{"compound": "Cs2La2TeSe3", "space_group": "P3m1, no. 156", "system": "+1% biaxial strain in the (11-20) plane", "method": "SevenNet-0+D3(BJ) (machine-learned potential)", "energy difference ΔE with respect to the unstrained lattice [meV per atom]": 1.096, "mean in-plane stress (negative in compression) [GPa]": 0.465}
{"compound": "Ta8Cr", "space_group": "I4/mmm, no. 139", "method": "BEEF-vdW", "density of electronic states g(E) within roughly 0.2 eV on either side of the Fermi level [states/eV per atom]": 1.236}
{"compound": "Ti6CrOsRu4", "space_group": "Immm, no. 71", "method": "GGA-PBEsol", "density of electronic states g(E) within roughly 0.4 eV on either side of the Fermi level [states/eV per atom]": 0.614, "spin polarization around the Fermi energy [%]": -8.26, "maximum site-projected spin moment [μ_B]": 0.288}
{"compound": "SrAl2ZrO6", "space_group": "R32, no. 155", "method": "r2SCAN+rVV10", "average electron effective mass [m_0]": 1.40}